Calculated properties

We ran r2SCAN on the barium antimonide Ba₅Sb₃ in P6₃/mcm (remark: the magnetic order is undecided) and found that its total magnetic moment per atom is 0.12 μB per atom.
When the pyrochlore Bi₂Os₂O₇(331) surface is calculated with PBEsol, the specific surface energy is 1.04 J/m^2.
We ran r2SCAN on the (010) surface of NaBaMn4As4 in Cmmm and found that its WF is 2.48 eV.
When the copper cadmium platinum oxide Cu₃₂Cd₁₅PtO₆₄ in C2 is calculated with r2SCAN+U (remark: the magnetic order is undecided), the total magnetic moment per atom is 0.00 μB per atom.
In the lab, BaTa2O6 (hexagonal, P6/mmm) shows a density of 7.65 g/cm³ (experimental density). In the lab, BaTa2O6 (tetragonal, P4/mbm) shows a band gap of 3.8 eV. We ran r2SCAN0 on the barium tantalum oxide BaTa₂O₆ in P-31m and found that its calculated minimum vertical gap between the valence and conduction bands is 7.28 eV, its theoretical density is 7.08 g/cc and its formation energy with respect to competing phases is 15 meV per atom.
When Cs4Ca3H10 in I4/mmm is calculated with r2SCAN, the total magnetic moment per atom is 0.00 μB per atom.
We ran r2SCAN on the Pu-Cu-Al compound PuCuAl in P-62m and found that its formation energy is -0.29 eV per atom.
We ran r2SCAN+rVV10 on NaErP₂S₆ in P-1 and found that its shear modulus of elasticity is 19 GPa and its E is 48 GPa.